Calculations on a slab cut parallel to the (100) plane of AgCu₄Al₂ (roughly 8 angstroms thick, using the ordered phase's crystallographic axes, outermost silver atoms replaced by nickel) with HISS yield a work function of 4.14 eV.